Computed values

rev-vdW-DF2//r2SCAN+rVV10 gives the reaction Al* + 3 F* + 2 HBr(g) → Al vacancy + AlFBr2(g) + 2 HF(g) at a top Al atom (originally bonded to 5 F) on α-AlF₃ (11-20) (surface unit cell of 1.39 nm²) (remark: r2SCAN+rVV10 missed its lab check on which materials etch) an overall energy of reaction per atom etched of 4.01 eV.
RPBE//r2SCAN+rVV10 gives the etch reaction ZnF2(s) + Hdmae(g) → ZnF(dmae)(g) + HF(g) (dmae = 2-dimethylaminoethoxide) of ZnF₂ (bulk) (P42/mnm) (remark: only r2SCAN+rVV10 has a lab check's verdict) an overall energy of reaction per atom etched of 1.24 eV.